m-hafnium oxide, arsenic incorporated on the hafnium sublattice, M_tot = 1 μ_B at q = 0, M_tot = 0 μ_B at q = -1 / DFT-r2SCAN (remark: one charge is never the lowest (negative U); such energies were too low in their lab check) / photon energy of vertical emission on electron capture at charge 0, if radiative 2.29 eV / E_opt (vertical), electron photoionization to the conduction band from charge -1 4.21 eV
β-silicon nitride, magnesium incorporated on the silicon sublattice next to a nitrogen vacancy, 3-fold Si-coordinated N site, mean distance 1.73 Å, total magnetic moment 0 μB for q = -1 and 1 μB for q = -2 / DFT-r2SCAN (remark: such energies were too low in their lab check) / photon energy of vertical emission on electron capture at charge -1, if radiative 0.36 eV / E_opt (vertical), electron photoionization to the conduction band from charge -2 2.22 eV / Eem for hole capture at q = -2 (vertical, if radiative) 2.77 eV / vertical photoionisation energy for hole release from charge state -1 4.62 eV
diamond cubic silicon, substitutional arsenic impurity next to carbon at an interstitial site, M_tot = 1 μ_B at q = 0, M_tot = 0 μ_B at q = -1 / DD-r2SCAN (remark: it has rearranged away from the named sites; such values missed their lab check) / photon energy of vertical emission on electron capture at charge 0, if radiative 0.24 eV / E_opt (vertical), electron photoionization to the conduction band from charge -1 0.42 eV / Eem for hole capture at q = -1 (vertical, if radiative) 0.73 eV / vertical photoionisation energy for hole release from charge state 0 0.91 eV
zinc-blende SiGe (space group F-43m), Ta on Si's site, an ordered alloy, net spin 0 μB at charge +1 and 1 μB at charge 0, in a metastable form at charge +1 / DFT-r2SCAN (remark: one charge would lose its carrier to a band; such energies were too low in their lab check) / photon energy of vertical emission on electron capture at charge +1, if radiative 0.77 eV
IGZO (InGaZnO₄) (space group P2/m), sulfur incorporated on the oxygen sublattice, cation-ordered model, O sublattice site surrounded by 1 Ga + 3 In at 2.15 Å on average, spin moment 1 μB at charge +1 and 0 μB at charge 0, higher-energy local minimum at charge +1 / HISS (remark: one charge is never the lowest (negative U); such values missed their lab check) / photon energy of vertical emission on electron capture at charge +1, if radiative 1.99 eV / E_opt (vertical), electron photoionization to the conduction band from charge 0 4.01 eV / vertical photoionisation energy for hole release from charge state +1 2.05 eV
alpha-quartz silica, vanadium incorporated on the silicon sublattice, M_tot = 1 μ_B at q = 0, M_tot = 2 μ_B at q = -1 / DFT-HSE06 (remark: such energies were too low in their lab check) / photon energy of vertical emission on electron capture at charge 0, if radiative 1.60 eV / E_opt (vertical), electron photoionization to the conduction band from charge -1 4.20 eV / Eem for hole capture at q = -1 (vertical, if radiative) 3.62 eV / vertical photoionisation energy for hole release from charge state 0 6.23 eV
wurtzite GaN (space group P63mc), Li on Ga's site next to interstitial H, net spin 2 μB at charge +1 and 1 μB at charge 0 / DFT-HSE06 (remark: such energies were too low in their lab check) / photon energy of vertical emission on electron capture at charge +1, if radiative 2.49 eV / vertical photoionisation energy for hole release from charge state +1 0.72 eV
diamond-cubic Ge (space group Fd-3m), Co on Ge's site, net spin 2 μB at charge -1 and 3 μB at charge -2 / DD-r2SCAN (remark: depends on the cell's size; this level is far from its measurements; such values missed their lab check) / photon energy of vertical emission on electron capture at charge -1, if radiative 0.34 eV / E_opt (vertical), electron photoionization to the conduction band from charge -2 0.39 eV / Eem for hole capture at q = -2 (vertical, if radiative) 0.31 eV / vertical photoionisation energy for hole release from charge state -1 0.37 eV
B1 magnesium oxide, phosphorus incorporated on the oxygen sublattice, M_tot = 2 μ_B at q = +1, M_tot = 1 μ_B at q = 0 / HISS (remark: such values missed their lab check) / photon energy of vertical emission on electron capture at charge +1, if radiative 3.94 eV / E_opt (vertical), electron photoionization to the conduction band from charge 0 6.23 eV / Eem for hole capture at q = 0 (vertical, if radiative) 1.58 eV / vertical photoionisation energy for hole release from charge state +1 3.87 eV
β-gallium oxide, lithium incorporated on the gallium sublattice, Ga sublattice position coordinated by 6 O atoms, mean separation 2.00 Å, total spin magnetization 1 μB (charge state -1), 0 μB (charge state -2), metastable state of the -1 defect / DFT-HSE06 (remark: the host also self-traps holes; such energies were too low in their lab check) / Eem for hole capture at q = -2 (vertical, if radiative) 0.54 eV / vertical photoionisation energy for hole release from charge state -1 2.61 eV
4H-SiC (space group P63mc), vacancy of C next to a vacancy of Si, on the hexagonal site of Si and the quasi-cubic site of C, net spin 1 μB at charge +1 and 2 μB at charge 0 / DFT-r2SCAN (remark: the spin is unsure; may be a broken-symmetry spin state; such energies were too low in their lab check) / photon energy of vertical emission on electron capture at charge +1, if radiative 1.73 eV / E_opt (vertical), electron photoionization to the conduction band from charge 0 2.22 eV / Eem for hole capture at q = 0 (vertical, if radiative) 0.39 eV / vertical photoionisation energy for hole release from charge state +1 0.88 eV
C (space group Fd-3m), Ru on C's site, net spin 0 μB at charge 0 and 1 μB at charge -1 / DD-r2SCAN (remark: such values missed their lab check) / photon energy of vertical emission on electron capture at charge 0, if radiative 0.23 eV / E_opt (vertical), electron photoionization to the conduction band from charge -1 0.88 eV / Eem for hole capture at q = -1 (vertical, if radiative) 4.71 eV / vertical photoionisation energy for hole release from charge state 0 5.35 eV
monoclinic zirconia, rhodium incorporated on the zirconium sublattice, M_tot = 1 μ_B at q = 0, M_tot = 0 μ_B at q = -1 / DFT-HSE06 (remark: such energies were too low in their lab check) / photon energy of vertical emission on electron capture at charge 0, if radiative 2.63 eV / E_opt (vertical), electron photoionization to the conduction band from charge -1 4.27 eV
wurtzite zinc oxide, palladium incorporated on the zinc sublattice, M_tot = 2 μ_B at q = +2, M_tot = 3 μ_B at q = +1 / DFT-r2SCAN (remark: a lower electronic state was found; one charge would lose its carrier to a band; such energies were too low in their lab check) / photon energy of vertical emission on electron capture at charge +2, if radiative 0.37 eV / vertical photoionisation energy for hole release from charge state +2 0.89 eV
wurtzite aluminum nitride (space group P6₃mc), carbon at an interstitial site, total magnetic moment 0 μB for q = +2 and 1 μB for q = +1, metastable configuration at q = +2 / HISS (remark: such values missed their lab check) / photon energy of vertical emission on electron capture at charge +2, if radiative 2.49 eV / E_opt (vertical), electron photoionization to the conduction band from charge +1 5.69 eV / Eem for hole capture at q = +1 (vertical, if radiative) 0.93 eV / vertical photoionisation energy for hole release from charge state +2 4.13 eV
alpha-Al2O3 (space group R-3c), Rh on Al's site, net spin 1 μB at charge -1 and 2 μB at charge -2 / DD-r2SCAN (remark: such values missed their lab check) / photon energy of vertical emission on electron capture at charge -1, if radiative 1.41 eV / E_opt (vertical), electron photoionization to the conduction band from charge -2 4.86 eV / Eem for hole capture at q = -2 (vertical, if radiative) 5.29 eV / vertical photoionisation energy for hole release from charge state -1 8.74 eV
cubic yttrium oxide (space group Ia3̄), oxygen vacancy, M_tot = 0 μ_B at q = +2, M_tot = 1 μ_B at q = +1 / HISS (remark: the host also self-traps holes; such values missed their lab check) / Eem for hole capture at q = +1 (vertical, if radiative) 2.51 eV / vertical photoionisation energy for hole release from charge state +2 4.71 eV
bixbyite indium oxide (space group Ia3̄), molybdenum incorporated on the indium sublattice, In sublattice position coordinated by 6 O atoms, mean separation 2.19 Å, total spin magnetization 1 μB (charge state +2), 2 μB (charge state +1), metastable state of the +2 defect / DD-r2SCAN (remark: the host also self-traps holes; such values missed their lab check) / Eem for hole capture at q = +1 (vertical, if radiative) 1.51 eV / vertical photoionisation energy for hole release from charge state +2 3.39 eV
zircon-type hafnium silicate, silicon vacancy, total magnetic moment 1 μB for q = -3 and 0 μB for q = -4, metastable configuration at q = -4 / HISS (remark: one charge is never the lowest (negative U); such values missed their lab check) / photon energy of vertical emission on electron capture at charge -3, if radiative 2.60 eV / E_opt (vertical), electron photoionization to the conduction band from charge -4 6.19 eV / Eem for hole capture at q = -4 (vertical, if radiative) 2.02 eV / vertical photoionisation energy for hole release from charge state -3 5.61 eV